According to r2SCAN+rVV10, the (10-13) surface plane of In2TeSe [P-6m2] has a surface energy σ of 0.5 J/m^2.
According to DFT-r2SCAN, the (11-20) surface plane of Ge3N4 [P31c] (remark: may be polar) has a surface energy σ of 2.1 J/m^2.
At the DFT-r2SCAN level, the (2-1-12) surface plane of CaBi2O6 [P-31m] shows a surface energy σ of 0.9 J/m^2.
At the DFT-r2SCAN level, the (10-14) surface of Fe4In2O9 [P-3c1] shows a surface energy σ of 1.3 J/m^2.
According to DFT-r2SCAN, the (001) surface plane of Zr6Ta2WTc7C8 [Pmm2] has a surface energy σ of 1.7 J/m^2.
At the DFT-r2SCAN level, the (10-11) surface of LuScVFe3 [P63mc] shows a surface energy σ of 2.0 J/m^2.
At the DFT-r2SCAN level, the (11-22) surface plane of Hf2Nb2Mn6GaAl [P-3m1] shows a surface energy σ of 2.1 J/m^2.
At the DFT-r2SCAN level, the (21-31) surface plane of Mn6Si2B [P-62m] shows a surface energy σ of 2.1 J/m^2.